{"formula": "ordered Ga₀.₈Al₀.₂P₀.₈As₀.₂", "sg": "No. 82", "case": "neutral fluorine at an interstitial site, 30-atom cell, from the pure elements", "xc": "SCAN+rVV10", "remark": "doubtful: it includes the strain energy of another functional's geometry", "formation enthalpy [eV]": -1.26}